Computed values

Formula & System & Method & Remark & Enthalpy of mixing from the two-dimensional end members SnS2 and SnSe2 of the same structure type [meV/atom] \\
\hline
SnSeS & ultrathin sheet & PET-OMAD-S (machine-learned potential) & doubtful: the cell and its end members may not have kept one structure & 5.972 \\